Calculated properties

r2SCAN molecular dynamics gives the recoil ejection of H from the surface of α-cristobalite SiO2(101) with 4.9 OCH3 per nm² (one trajectory with 4.96 eV imparted along the outward normal to the topmost atom, H, held to the surface by 1 H-C bond, 1.63 nm² surface cell at 0 K) an upward displacement of the H atom at 1.88 fs of 0.53 Å, an upward displacement of the H atom at 4.51 fs of 1.05 Å, an upward displacement of the H atom at 8.66 fs of 1.56 Å, an upward displacement of the H atom at 14.52 fs of 2.06 Å and an upward displacement of the H atom at 21.93 fs of 2.56 Å.

r2SCAN molecular dynamics gives the recoil ejection of H from the surface of clean Ru(0001) surface after addition of 1.3 H/nm² (PKA: outermost H with 3 H–Ru bonds to the surface, E_PKA = 3.067 eV, direction: outward normal, cell: 0.76 nm², temperature: 0 K, one trajectory) an upward displacement of the H atom at 2.29 fs of 0.54 Å, an upward displacement of the H atom at 5 fs of 1.06 Å, an upward displacement of the H atom at 8.83 fs of 1.58 Å, an upward displacement of the H atom at 13.66 fs of 2.02 Å and an upward displacement of the H atom at 22.12 fs of 2.54 Å.